DFT results

- holmium chromium oxide HoCrO$_{4}$ in I4$_{1}$/amd: r2SCAN+U heat of formation -2.82 eV atom⁻¹
- K2GeI6 in P4/mnc: r2SCAN+rVV10 calculated density 4.44 g/cm^3, energy relative to competing phases 81 meV atom⁻¹, energy of cohesion 2.46 eV atom⁻¹
- RhPdIn2 in Fm-3m: r2SCAN calculated density 10.76 g/cm^3, energy relative to competing phases 31 meV atom⁻¹, energy of cohesion 4.10 eV atom⁻¹, DOS at E$_{F}$ 0.49 per eV per atom
- cadmium chloride CdCl$_{2}$ in R$\bar{3}$m: vdW-DF3-opt2 calculated density 4.12 g/cm^3 [measured: density 4.047 g/cm³ (hexagonal, 298 K)]
- yttrium uranium oxide YUO$_{4}$ in I4$_{1}$/amd: r2SCAN heat of formation -3.76 eV atom⁻¹
- Hf$_{2}$N$_{2}$S in P6$_{3}$/mmc: r2SCAN heat of formation -2.01 eV atom⁻¹
- SrRh in Pnma: r2SCAN site magnetic moment (max.) 0.26 μB, unsigned degree of spin polarisation at E$_{F}$ 20 %
- iron arsenide Fe$_{7}$As in I4/mmm, transition: Curie: PBE energy of the spin-disordered state relative to the magnetically ordered state 171 meV per spin, ratio of spin-disordered to spin-ordered local moment magnitude 92 %, pressure of the spin-disordered paramagnetic state relative to the magnetically ordered state -0.4 GPa
- intermetallic Ni$_{3}$Cu in P4/nmm: r2SCAN mean atomic volume 10.7 A^3/atom
- CaLu3HfN5 in Cm: r2SCAN heat of formation -1.94 eV atom⁻¹
- Sr3CaHfO6 in R-3c: r2SCAN mean atomic volume 15.2 A^3/atom
- sodium iron sulfide NaFeS$_{2}$ in R3: r2SCAN calculated density 2.25 g/cm^3, energy relative to competing phases 67 meV atom⁻¹, energy of cohesion 3.75 eV atom⁻¹